Task: estimate the AM05 result for Cu substituting for Ni in Heusler LiNi2Ge in Fm-3m (1 in 16).
Answer: density of electronic states g(E) within roughly 0.4 eV on either side of the Fermi level 0.563 states/eV per atom

Task: estimate the HSE12s result for the hexagonal SnGe (10-10) surface in P63mc, no. 186 (3.7 Å film, hydrogen-capped) (remark: doubtful: this k-mesh is coarse for a metal).
Answer: ionization potential 5.22 eV

Task: estimate the HSEsol+SOC result for a (100) film of SrAg5In (about 7 Å thick, with Li for the outermost Ag).
Answer: density of electronic states g(E) within roughly 0.2 eV on either side of the Fermi level 0.387 states/eV per atom

Q: What does MS-PBEl give for the cubic FeLiCs2Cl6 (110) surface in Fm-3m, no. 225 (14.1 Å film) (remark: not the ground state; doubtful: it includes the strain energy of another functional's geometry)?
A: The surface formation energy is 0.08 J m-2.

Task: estimate the PBEsol result for a 2D sheet of ZrHfSSe3.
Answer: ionization potential 5.64 eV

Task: estimate the HSEsol+SOC result for the (110) surface of RuPdAs in F-43m (6.1 Å film).
Answer: electron work function 5.00 eV

Q: What does r2SCAN give for Tl2HgSiTe4 in I-42m?
A: The calculated band gap is 0.85 eV.

Q: What does r2SCAN give for monoclinic Ga2La2Te2SeS in Pm, no. 6?
A: The compression modulus is 49 GPa.

Q: What does rev-vdW-DF2 give for the orthorhombic PbSr2Ge2 (100) surface in Cmmm, no. 65 (4.0 Å film) (remark: doubtful)?
A: The density of electronic states g(E) within roughly 0.2 eV on either side of the Fermi level is 0.884 states/eV per atom.

Task: estimate the PBEsol result for a Sb substitutional (Sb_Bi) in elemental bismuth-I (1 in 32).
Answer: energy of substitution 0.03 eV

Q: What does r2SCAN give for Zn replacing Li (Zn_Li) in tetragonal CuLi2AsS4 in I-42m, no. 121 (1 in 8)?
A: The energy of substitution is 1.41 eV.

Q: What does PET-OMat-S (machine-learned potential) give for Li2AlBSe4 in C2?
A: The average volume per atom is 21.0 Å³ per atom.

Task: estimate the HSE06 result for hexagonal Zn3MgCa2 in P63/mmc, no. 194.
Answer: density of electronic states g(E) within roughly 0.4 eV on either side of the Fermi level 0.442 states/eV per atom

Task: estimate the PBEsol result for the tetragonal MoTi4 (100) surface in I4/m, no. 87 (7.2 Å film).
Answer: density of electronic states g(E) within roughly 0.2 eV on either side of the Fermi level 1.437 states/eV per atom

Task: estimate the MEAM (force field) result for tetragonal FeNb2 in I4/mmm, no. 139.
Answer: average volume per atom 15.7 Å³ per atom

Q: What does PBEsol give for a thin (110)-oriented layer of CuGd (about 12 Å thick, with In for the outermost Cu)?
A: The density of electronic states g(E) within roughly 0.2 eV on either side of the Fermi level is 0.955 states/eV per atom, the spin polarization near EF is 5.09 % and the maximum local spin moment is 7.081 Bohr magnetons.

Q: What does HSE06 give for Sc replacing Hf (Sc_Hf) (site 2 of 2) in monoclinic Hf4CaSr3O12 in Pm, no. 6 (1 in 8) (remark: doubtful: it includes the strain energy of another functional's geometry)?
A: The energy of substitution is 3.68 eV.

Task: estimate the HSEsol result for the tetragonal ZnNb2Hf2 (110) surface in I4/mmm, no. 139 (7.0 Å film).
Answer: density of electronic states g(E) within roughly 0.2 eV on either side of the Fermi level 0.569 states/eV per atom

Task: estimate the r2SCAN-L result for Se replacing C (Se_C) (site 2 of 2) in monoclinic Lu4B3C4 in P2/m, no. 10 (1 in 16).
Answer: density of electronic states g(E) within roughly 0.4 eV on either side of the Fermi level 0.207 states/eV per atom

Q: What does vdW-DF3-opt1 give for the tetragonal AlIr2ZrCa (100) surface in I-4m2, no. 119 (4.2 Å film)?
A: The electron work function is 3.57 eV.

Task: estimate the HSE06 result for the (010) surface of Ru5Pt2 in Immm (7.6 Å film).
Answer: density of electronic states g(E) within roughly 0.2 eV on either side of the Fermi level 0.864 states/eV per atom

Q: What does HSE06 give for Ti replacing vanadium (Ti_V) in orthorhombic GaVO4 (gallium orthovanadate) in Cmcm, no. 63 (1 in 6)?
A: The calculated widest gap in the density of states around EF is 3.811 eV, the calculated energy gap between occupied and unoccupied states is 0.463 eV, the total spin moment per cell is 1 Bohr magnetons and the maximum local spin moment is 0.389 Bohr magnetons.

Q: What does r2SCAN give for In replacing Hg (In_Hg) (site 1 of 3) in trigonal Zn2Hg3MgTe6 in P3m1, no. 156 (1 in 9) (remark: doubtful)?
A: The energy of substitution is 0.08 eV.

Task: estimate the HSE06 result for the (001) surface of Sc4FeTe in C2/c (10.1 Å film).
Answer: density of electronic states g(E) within roughly 0.2 eV on either side of the Fermi level 0.634 states/eV per atom